Calculated properties

Q: What does PET-OMat-S (machine-learned potential) give for a nanosheet of GeS (+0.5% biaxial strain in its plane)?
A: The elastic strain energy is 0.276 meV per atom and the mean in-plane 2D stress (positive = tensile) is 0.212 N/m.

Task: estimate the r2SCAN meta-GGA result for rhombohedral GaInMg3O6 [R3m] (-4.5% uniaxial strain along [0001]).
Answer: calculated bandgap energy 2.4 eV

Q: What does DFT (PBEsol) give for tetragonal PtAg2H4 [I4/mmm]?
A: The mean atomic volume is 10 Å³/atom.

Q: What does HSE06 hybrid DFT give for trigonal GeSi2 [P-3m1]?
A: The calculated E_g^dir is 1.753 eV.

Q: What does DFT (PBEsol) give for orthorhombic V4ZrN5 [Immm] (+2.4% uniaxial strain along [100], other dimensions held)?
A: The calculated bandgap energy is 0.0 eV.

Task: estimate the PBE+D3(BJ) result for orthorhombic Au2Na4CS [Amm2].
Answer: mean atomic volume 19 Å³/atom

Q: What does DFT (PBEsol) give for rhombohedral In4AuPt [R-3m]?
A: The electronic density of states near the Fermi level (within about 0.2 eV) is 0.347 states/eV per atom.

Q: What does DFT-LDA give for monoclinic Sn2Cu5Ag [Pm] (+1% biaxial strain in the (001) plane)?
A: The longest Sn bond length in the first coordination shell is 2.946 Å and the (001) out-of-plane strain is -1.314 %.